| Formula | Space group | Functional | Reflectance (450 nm) [%] | Reflectance (550 nm) [%] | Reflectance (633 nm) [%] | Reflectance (650 nm) [%] |
|---|---|---|---|---|---|---|
| Ca$_{12}$Bi$_{4}$N$_{3}$Se | Im$\bar{3}$m, cubic | r²SCAN+rVV10 | 35 | 33 | 29 | 28 |
| BiSnTe$_{2}$ (bismuth tin telluride) | Cmcm, orthorhombic | r²SCAN+rVV10 | 70 | 72 | 66 | 65 |
| SrMg$_{2}$Ag$_{3}$ intermetallic | Cmcm, orthorhombic | DFT-r2SCAN | 71 | 77 | 80 | 80 |
| Hf$_{2}$PdSb$_{3}$ (hafnium palladium antimonide) | P$\bar{4}$m2, tetragonal | DFT-r2SCAN | 42 | 46 | 55 | 57 |
| Pt$_{9}$ZnAl$_{2}$ intermetallic | P4/mmm, tetragonal | DFT-r2SCAN | 66 | 63 | 57 | 56 |
| Ca2PdCu3P4 | P-4m2 | DFT-r2SCAN | 37 | 34 | 46 | 49 |
| RhPdP (rhodium palladium phosphide) | F$\bar{4}$3m, cubic | DFT-r2SCAN | 34 | 54 | 58 | 58 |
| Zr$_{6}$Ru$_{5}$Zn intermetallic | Immm, orthorhombic | DFT-r2SCAN | 48 | 50 | 53 | 53 |
| ZrRh$_{2}$Ag intermetallic | P4/mmm, tetragonal | DFT-r2SCAN | 64 | 60 | 55 | 54 |
| LaCoAl intermetallic | C2/m, monoclinic | DFT-r2SCAN | 51 | 50 | 49 | 50 |
| BaMg$_{2}$Pt$_{2}$ intermetallic | I4/mmm, tetragonal | DFT-r2SCAN | 46 | 47 | 45 | 45 |
| ScAu$_{2}$Ga intermetallic | P6$_{3}$/mmc, hexagonal | DFT-r2SCAN | 50 | 43 | 45 | 46 |
| ZrRu$_{3}$C (zirconium ruthenium carbide) | Pm$\bar{3}$m, cubic | DFT-r2SCAN | 56 | 49 | 48 | 48 |
| ordered SrCu$_{2}$Sb$_{1.5}$As$_{0.5}$ | P$\bar{4}$m2, tetragonal | DFT-r2SCAN | 44 | 35 | 30 | 31 |
| Ta5Ge3B | P63/mcm | DFT-r2SCAN | 49 | 53 | 55 | 56 |
| CaNb$_{3}$Se$_{6}$ (calcium niobium selenide) | P6$_{3}$/mcm, hexagonal | DFT-r2SCAN | 38 | 40 | 37 | 36 |